r2SCAN meta-GGA run on Nb-Mo-Al compound NbMo2Al (Ama2) finished: elastic shear modulus = 111 GPa, Young's modulus (Y) = 283 GPa